We ran r²SCAN on the Pt vacancy on Al-terminated fluorite PtAl2(111) (lowest-energy termination, no surface reconstruction) (remark: not checked against measurements) and found that its effective formation energy (against the bulk, stoichiometric crystal at 300 °C) is 1.63 eV. We ran r2SCAN+rVV10 on Ag 5-mer on monolayer hexagonal BN (most stable structure located, not reacted with the substrate) (remark: this method missed its lab check; the program warned about an electronic state) and found that its binding energy per atom against isolated adatoms (positive if bound) is 1.29 eV, its energy to detach one atom as an isolated adatom is 1.70 eV, its energy per atom relative to the bulk metal is 1.59 eV, its binding energy per atom against free atoms (positive if bound) is 1.59 eV and its energy to split into adsorbed clusters of 3 and 2 atoms is 1.88 eV. We ran harmonic transition-state theory on RPBE//rev-vdW-DF2 on the reaction (CH3)2NNH2* → N(CH3)2* + NH2* on Hf/N-terminated HfN(100) (remark: the program warned about an electronic state) and found that its log10 of the forward rate constant in s⁻¹ (200 °C) is 11.5, its log10 of the forward rate constant in s⁻¹ (300 °C) is 11.9, its log10 of the forward rate constant in s⁻¹ (400 °C) is 12.1, its log10 of the backward rate constant in s⁻¹ (300 °C, per site at unit coverages) is -15.6 and its log10 of the reaction probability per collision from the gas (300 °C) is -4.1. When an O atom (neighbours Ga at 1.87 Å (which has 4 O), Zn at 2.00 Å (2 O), Zn at 2.09 Å (4 O), In at 2.23 Å (6 O); 2.92 Å from the defect) at an O vacancy (charge +1; the missing O was bonded to 1 Ga and 2 Zn; nearest metals Zn at 1.8 Å, Zn at 2.6 Å, Ga at 3.5 Å, Zn at 3.6 Å and Zn at 3.6 Å) in amorphous InGaZnO₄ (a-InGaZnO₄) is calculated with r²SCAN (remark: not checked against measurements; a learned potential made the glass; it may ionize in a larger cell; this form is never the stable one in HSE06), the isotropic ¹⁷O hyperfine coupling is -74.8 MHz, the principal ¹⁷O hyperfine value (smallest in size) is -66.2 MHz, the principal ¹⁷O hyperfine value (middle in size) is -66.8 MHz and the principal ¹⁷O hyperfine value (largest in size) is -91.2 MHz. When an O atom (bonded to 4 In; 3.08 Å from the defect) at interstitial H (charge -1; as H on metal; nearest metals In at 1.9 Å, In at 1.9 Å, Zn at 2.8 Å, Zn at 2.9 Å and In at 3.1 Å) in amorphous In-Zn-O with In:Zn = 5:1 is calculated with r²SCAN (remark: not checked against measurements; a learned potential made the glass; usually not the lowest form at this charge; includes a lasting rearrangement of the glass; without the cell's charged background, about 0.2 eV higher per unit of positive charge; with the core hole its sign may differ), the initial-state O 1s binding-energy shift (relative to its element's mean in the defect-free film) is 0.22 eV and the initial-state O 1s binding-energy shift (relative to the same atom without the defect) is 0.18 eV. When e + AlHI₂ → H + AlI₂+ + 2e (dissociative ionization, gas phase) is calculated with ωB97M-V//ωB97X-D3(BJ) (remark: not checked against measurements), the thermochemical threshold energy at 0 K is 10.58 eV. When the gas-phase dissociative electron attachment e⁻ + ZnH(iPr) → ZnH + iPr⁻ is calculated with B2GP-PLYP-D3(BJ)//ωB97X-D3(BJ) (remark: not checked against measurements), the thermochemical threshold energy at 0 K is 2.97 eV. We ran r2SCAN (VASP) on P on C's site at the double Shockley stacking fault (6,2) on (0001) in hexagonal SiC (P6₃mc) (4H polytype, Zhdanov stacking sequence running towards the silicon face, in the +1 charge state) (remark: not checked against measurements; uncertain by about 0.01 eV from the potential step across the fault) and found that its segregation energy (on the site nearest the fault plane, negative if bound, from the bulk's cubic site, from the side of the polar fault on which the guest's energy is lower) is 0.171 eV and its segregation energy (on the lowest site near the fault, negative if bound, from the bulk's cubic site, from the side of the polar fault on which the guest's energy is lower) is 0.011 eV. We ran DLPNO-CCSD(T)/CBS//B3LYP-D4 plus ωB97M-V/SMD solvation with no outer waters and a literature proton hydration energy on the aqueous equilibrium [Ga(NH2OH)(H2O)5]³⁺ ⇌ [Ga(NH2OH)(OH)(H2O)4]²⁺ + H⁺ (ligand, in any protonation state: hydroxylamine) (remark: the same calculation in ωB97M-V/SMD missed its lab check; the method's mean absolute error on like measurements is 4.4 log units) and found that its pKa at 25 °C is -3.4. We ran optB88-vdW//r2SCAN+rVV10 on the reaction MoOCl3* + H2 → MoHOCl2* + HCl on a-SiO₂ (4.1 OH/nm²) bearing O-MoOCl₃* from O-H* + MoOCl₄ → O-MoOCl₃* + HCl (1.45 nm² supercell) (remark: not checked against measurements; one patch of a glass that a learned potential made; the slab has a lower form) and found that its activation barrier (from the adsorbed state) is 1.28 eV, its transition-state energy (relative to the separated reactants) is 1.25 eV, its reaction energy (from the separated reactants to the adsorbed products) is 0.64 eV, its reaction energy (from the separated reactants to the separated products) is 1.09 eV and its desorption energy of the gaseous product is 0.45 eV. When the reaction P2* → 2 P* on Mo(110) is calculated with harmonic transition-state theory on r2SCAN+rVV10//rev-vdW-DF2 (remark: the same calculation in rev-vdW-DF2 missed its lab check on barriers; no saddle was found on the path), the log10 of the backward rate constant in s⁻¹ (300 °C, per site at unit coverages) is -0.6. When orthorhombic Ta₃B₄ (Immm) (r2SCAN-optimized geometry with lattice parameters a < b < c) is calculated with HSE06, the product ρλ of resistivity and mean free path (constant mean free path, along a) is 8.93 ×10⁻¹⁶ Ω m², the product ρλ of resistivity and mean free path (constant mean free path, along b) is 11.3 ×10⁻¹⁶ Ω m², the product ρλ of resistivity and mean free path (constant mean free path, along c) is 13.0 ×10⁻¹⁶ Ω m² and the product ρλ of resistivity and mean free path (constant mean free path, from the conductivity's mean over directions) is 10.8 ×10⁻¹⁶ Ω m². When a Pca2_1 Hf₀.₅Zr₀.₅O₂ (011) slab in vacuum (8 cation layers) (polar axis along c, alternating Hf and Zr planes, 3 HCl adsorbed per 37 Å² surface cell on each side) is calculated with r2SCAN+rVV10 (remark: not checked against measurements), the energy of the crystal that it was cut from relative to the bulk monoclinic (P21/c) phase is 38.7 meV per cation. We ran ωB97X-D3(BJ) on the gas-phase ligand exchange via proton transfer Rh(CH₂CHCH₂)₃ + CH₃CH(CH₃)OH → Rh(CH₃CH(CH₃)O)(CH₂CHCH₂)₂ + CH₃CHCH₂ and found that its Rh-C distance (reacting bond in the first reactant) is 2.13 Å, its Rh-C Mayer bond order (reacting bond in the first reactant) is 1.77, its Hirshfeld charge on the Rh in the first reactant is 0.39 e, its H-O distance (reacting bond in the second reactant) is 0.96 Å and its H-O Mayer bond order (reacting bond in the second reactant) is 0.98. When randomly placed P atoms on Ir sites in Ir (Fm-3m) (2.9 per 100 lattice sites, atoms at rest, averaged over directions) is calculated with PBEsol + Kubo-Greenwood (remark: not checked against measurements; spin-orbit coupling, which is left out, would probably raise it), the residual resistivity is 14.6 μΩ cm and the residual resistivity per defect concentration is 5.1 μΩ cm per % of sites. When the gas-phase reaction MnI(CO)5 → Mn(CO)5 + I is calculated with CCSD(T)//PBE0-D3(BJ) (remark: a large T1 diagnostic), the bond dissociation enthalpy at 298 K is 233.0 kJ/mol. When the surface reaction Al(CH₃CH(CH₂)CH₃)2Cl(ads) → Al(CH₃CH(CH₂)CH₃)Cl(ads) + CH₃CH(CH₂)CH₃(ads) on Al₃Sc(111) with mixed Al/Sc termination is calculated with harmonic transition-state theory on r2SCAN+rVV10//rev-vdW-DF2 (remark: the same calculation in rev-vdW-DF2 missed its lab check on barriers), the log10 of the forward rate constant in s⁻¹ (200 °C) is 6.1, the log10 of the forward rate constant in s⁻¹ (300 °C) is 7.2, the log10 of the forward rate constant in s⁻¹ (400 °C) is 8.1, the log10 of the backward rate constant in s⁻¹ (300 °C, per site at unit coverages) is 6.1 and the log10 of the reaction probability per collision from the gas (300 °C) is 0.0. When the gas-phase dissociative electron attachment e⁻ + SnF2(NH2) → SnF2⁻ + NH2 is calculated with ωB97M-V//ωB97X-D3(BJ) (remark: not checked against measurements), the thermochemical threshold energy at 0 K is -0.04 eV. We ran LAK on r2SCAN geometries on an O atom (bonded to 2 In and 1 Ga; 2.99 Å from the defect) at an O vacancy (charge +2; the missing O was bonded to 3 In and 1 Zn; nearest metals In at 2.1 Å, In at 2.4 Å, Zn at 2.5 Å, In at 2.8 Å and Zn at 3.1 Å) in amorphous oxide with a metal composition of In:Ga:Zn = 2:1:1 (remark: such values missed their lab check; a learned potential made the glass; includes a lasting rearrangement of the glass) and found that its quadrupole coupling C_Q of ¹⁷O is 4.41 MHz. When AlH(acac) adsorbed on Al/Co-terminated CoAl(110) (acac: acetylacetonate) is calculated with r2SCAN+rVV10//rev-vdW-DF2 (remark: the same calculation in rev-vdW-DF2 missed its lab check; the slab's lower magnetic state isn't used), the formation energy (against Al(s), CH4(g), H2O(g) and H2(g)) is 1.69 eV. When Tc on Ga's site in beta-Ga2O3 (C2/m) (on the Ga site with 6 O neighbours at a mean 2.00 Å, net spin 2 μB at charge +2 and 3 μB at charge +1) is calculated with DD-r2SCAN, the transition level above valence band (+2/+1) is 1.22 eV and the transition level below conduction band (+2/+1) is 4.32 eV. When the complex formed by B at a substitutional site and As at a substitutional site (B_Si–As_Si) in Si (lowest-energy configuration for each charge state) is calculated with DD-r2SCAN, the lowest principal value of the elastic dipole (positive if it expands the crystal) (charge 0) is -9.7 eV, the middle principal value of the elastic dipole (positive if it expands the crystal) (charge 0) is -9.7 eV and the highest principal value of the elastic dipole (positive if it expands the crystal) (charge 0) is -8.8 eV. When the Ge-Ge bond-breaking attack of HF₂⁻(aq) on the GeF₃-GeH₃ cluster model of germanium (microsolvated by 3 extra waters, 1 mol/L etchant, associative route, not the most favorable path found) is calculated with r2SCAN-D4/SMD//B3LYP-D4 (remark: this method missed its lab check; rough, as a constrained structure stands in for a saddle; ωB97M-V's barriers for Ge and SiGe are far above those from measured etch rates), the Gibbs energy barrier at 25 °C (largest rise from the reactants or any minimum reached first) is 114.7 kJ/mol. We ran RPBE on interstitial H at the metastable form of the coincidence interface of NiAl(110) with N-terminated wurtzite AlN(000-1) (area per solute 0.93 nm², supercell with 8:11 surface cells, rotation angle 12.4°, in-plane strains in AlN of 3.7% and -2.7%) (remark: the same calculation in r2SCAN missed its lab check; an idealized interface, with no sites tried inside the AlN; the clean interface may be only metastable; the conductor would break within itself first; the fracture surfaces are metastable; includes a transfer of charge that parted faces wouldn't have) and found that its Rice-Wang change in the work of separation per solute atom (negative if embrittling) (solute on the AlN fracture surface) is -2.44 eV. We ran RPBE//rev-vdW-DF2 on the reaction MoH* → Mo* + H* on Si-terminated tetragonal MoSi2(112) (remark: the barrier may be too low, as DFT didn't follow the whole path) and found that its activation barrier from the adsorbed reactant is 0.71 eV. When the gas-phase dissociative electron attachment e⁻ + Mg(OH)(OMe) → Mg(OH)⁻ + OCH3 is calculated with r2SCAN-D4//ωB97X-D3(BJ) (remark: not checked against measurements), the thermochemical threshold energy at 0 K is 2.76 eV. When the gas-phase reaction InMe2(dmp) → InMe(dmp) + Me (dmp: 3-dimethylaminopropyl) is calculated with ωB97M-V//PBE0-D3(BJ) (remark: not checked against measurements), the bond dissociation enthalpy at 298 K is 280.5 kJ/mol, the Gibbs energy of reaction at 298 K and 1 bar is 234 kJ/mol, the Gibbs energy of reaction at 500 K and 1 bar is 202 kJ/mol and the Gibbs energy of reaction at 700 K and 1 bar is 169 kJ/mol. When an N atom (in AlCl2H5HfN3; bonded to 2 H, Al and Hf) of the adsorbed product of the step Hf-N-H* + AlCl3 → Hf-N-AlCl2* + HCl (earlier: HfCl4 binds at N-H and loses Cl as HCl, then NH3 replaces the grafted group's Cl with NH2, releasing HCl (three times)) on (0001) face of beta-Si₃N₄ bearing 6.0 NH₂ and 6.0 NH species per square nanometre (adsorbate coverage of 0.67 per nm²) is calculated with r2SCAN on r2SCAN+rVV10 geometries (remark: the product may have lower forms), the Bader charge of N (ground state) is -1.55 e, the Bader charge of N (with the core hole, counting its charge) is -1.39 e and the adsorbate's gain of Bader electrons with the core hole (which overstates the charge transfer) is 0.18. We ran HISS on oxygen interstitial (O_i) in amorphous Ga-Zn oxide with Ga:Zn = 1:2 (site hosting a peroxide anion at net defect charge 0, cation–O distances 1.90 Å (Ga) and 2.08 Å (Zn) for one atom, 1.92 and 1.98 Å (both Zn) for the other) (remark: a learned potential made the glass; not checked against measurements, and a related check on crystals missed; one site in one model) and found that its transition level below conduction band (0/-2) is 1.40 eV and its transition level above valence band (0/-2) is 2.05 eV. When the etch step (*Ge)2(*GeF)GeF + HF(g) → (*Ge)(*GeF)GeF2 + *GeH (HF breaking the Ge-Ge back bond) on Ge(100)-(2×1), with one F on each dimer atom (1.28 nm² cell) is calculated with RPBE//r2SCAN+rVV10 (remark: not checked against measurements), the adsorption energy before reaction (negative if bound) is -0.13 eV and the reaction energy (from the separated reactants to the product) is 0.62 eV. When the reaction chain-C6* → 2 CCC* on Al/Ni-terminated NiAl(110) (chain-C6: a chain of bare carbon atoms) is calculated with harmonic transition-state theory on optB88-vdW//rev-vdW-DF2 (remark: the same calculation in rev-vdW-DF2 missed its lab check on barriers), the log10 of the forward rate constant in s⁻¹ (200 °C) is -2.9, the log10 of the forward rate constant in s⁻¹ (300 °C) is -0.4, the log10 of the forward rate constant in s⁻¹ (400 °C) is 1.4 and the log10 of the backward rate constant in s⁻¹ (300 °C, per site at unit coverages) is 5.9. We ran TASK on r2SCAN geometries on P63mc 4H-SiC with 1.56% substitution of C by N (7.6×10²⁰ cm⁻³) (neutral dopant in a periodic supercell, quasi-cubic site with 4 Si neighbors, undoped r2SCAN lattice parameters, 3m site symmetry, without SOC) (remark: not checked against measurements; another form is close in energy, and other methods may prefer it; the Fermi level is uncertain) and found that its Fermi level above the conduction band edge is 0.333 eV.